First-principles data

V_O + H + F complex near the a-HfO2/a-InGa3Zn2O8 interface, depth in a-InGa3Zn2O8 = 0.7 Å, relative to interface 1 / r²SCAN (remark: one site in one model; a metastable level in HSE06; the glass itself may hold the carrier; the passivant doesn't stay bonded at the defect; the same calculation in HSE06 missed its lab check) / +1/0 CTL referenced to the VBM of amorphous InGa3Zn2O8 1.22 eV
O vacancy near the amorphous Al2O3/amorphous InGa3Zn2O8 interface, depth in a-Al2O3 = 0.4 Å, relative to interface 2 / r²SCAN (remark: one site in one model; one charge is only metastable; includes a wider rearrangement of the stack; a lower structure may be missing; the same calculation in HSE06 missed its lab check) / +2/+1 CTL referenced to the VBM of amorphous InGa3Zn2O8 3.32 eV